Calculated properties

Crystal	System	Functional	Activation entropy at 298 K and 1 bar (from separated reactants, singlet path) [J/(mol K)]	Zero-point contribution to the activation enthalpy (from separated reactants, singlet path) [kJ/mol]
gas-phase reaction IrH(PF3)4 + HCl → IrCl(PF3)4 + H2	-	ωB97X-D3(BJ)	-120.4	-2.5
gas-phase ligand exchange Ru(acac)2(CO)2 + Al(CH3)3 → Ru(acac)(CH3)(CO)2 + Al(acac)(CH3)2	acac: acetylacetonate	ωB97X-D3(BJ) (ωB97X-V for some structures)	-197.1	0.9